Calculated properties

According to transition-state theory on r²SCAN+rVV10, bis(cyclopentadienyl)dihydridomolybdenum adsorbed on a full inhibitor layer of bis(dimethylamino)dimethylsilane (bound by SiMe2(NMe2)2 + H* → SiC4H12N* + C2H7N; 2.1 per nm²), less one molecule per cell, on a-SiO2 with an OH site density of 4.1 sites/nm² (1.45 nm² cell) (remark: not checked against measurements; one patch of a glass that a learned potential made; the reference layer relaxed to a lower form; the slab has a lower form; with estimated vibrations) has a kB T² d ln k_des/dT for molecular desorption at 250 °C of 0.63 eV, a log10 of the frequency factor for molecular desorption in s⁻¹ at 250 °C of 17.0, a log10 of the molecular desorption rate constant in s⁻¹ at 150 °C of 9.5, a log10 of the molecular desorption rate constant in s⁻¹ at 250 °C of 11.0 and a log10 of the molecular desorption rate constant in s⁻¹ at 350 °C of 11.9.